DFT results

r2SCAN predicts that ordered Mg0.25Zn0.75Te (space group Amm2) ((001) plane strained biaxially by +0.75%) has a strain energy of 0.573 meV atom⁻¹ and a mean in-plane stress σ_∥ (positive = tensile) of 0.430 GPa. PBEsol gives ordered Mg0.5Zn0.5O (space group C2/m) a shortest center-to-vertex distance in the O coordination polyhedron of 2.092 Å and a maximum first-shell bond length around oxygen of 2.145 Å. r2SCAN predicts that YLaTaNbO8 (space group P2) (remark: doubtful) has a m_e* of 3.06 m0. GW (G0W0 from PBEsol) predicts that half-Heusler ZrCoBi (-0.5% uniaxial strain parallel to [001]) has a calculated direct gap E_g,dir of 1.815 eV.